Calculated properties

Zr7Mo16SiO64 [C2/m] / rev-vdW-DF2 / volume 16 Å³ per atom
NbMo2Re [Immm] / r²SCAN / volume 16 Å³ per atom
M-O4TaY / r²SCAN / electronic permittivity by r2SCAN 4.30
(010) AlCdSSb surface [Pca2_1], slab: large / the study of adsorption in HSE06 (starting from r²SCAN+rVV10's structures) / adsorption energy of CO by HSE06 -0.12 eV